| Formula | Space group | Theory | V/N [Å³ per atom] |
|---|---|---|---|
| BiSbTi4O11 | Cm | DFT (LDA) | 11.7 |